compound & symmetry & functional & X-ray linear dichroism (XLD) at the beryllium K edge [Mb] & energy of the first Be K-edge peak below the conduction band minimum (BSE) [eV] \\
\hline
Hg$_3$BeTe$_4$ & P$\bar{4}$3m & BSE on r2SCAN & 0.00 & -2.3 \\